DFT results

crystal	method	S(products) − S(reactants) at 298 K and 1 bar [J/(mol K)]	ΔZPVE from reactants to products [kJ/mol]
vapor-phase ligand metathesis of SiF4 with SiH2Cl2 giving SiClF3 and SiH2ClF	ωB97X-D3(BJ)	17.4	-0.4